compound	space group	case	theory	result
C	Fd3̄m, No. 227	substitutional Ge atom neighboring a single vacancy, charge 0, spin 1, about D3d symmetry, nucleus: C with 4 C at 1.54 to 1.56 Å, 2.46 Å from the atom with the most spin, mean of 6 alike	DD-PBE0 on HSE06 geometries	isotropic ¹³C hyperfine coupling a 4.87 MHz; axial ¹³C hyperfine coupling b (A∥ = a + 2b) 1.16 MHz; net spin on the atom (in its Voronoi cell) 0.016 electrons
4H-SiC	-	Be substitutional on Si neighboring a Sc substitutional on Si, 4H polytype, charge 0, spin 1/2, on the quasi-cubic site of Si and the quasi-cubic site of Si, about C1 symmetry, nucleus: C with 4 Si at 1.87 to 1.89 Å, 3.62 Å from the atom with the most spin	HSE06 hybrid DFT	isotropic ¹³C hyperfine coupling a 10.0 MHz; axial ¹³C hyperfine coupling b (A∥ = a + 2b) 2.93 MHz; net spin on the atom (in its Voronoi cell) 0.027 electrons; net s spin on the atom (in its PAW sphere) 0.002 electrons; net p spin on the atom (in its PAW sphere) 0.015 electrons